monoclinic MnAs4 (C2/m) was studied in r²SCAN, where its average QTAIM atomic volume of Mn equals 12.3 Å3 and its average QTAIM atomic volume of As equals 23.5 Å3.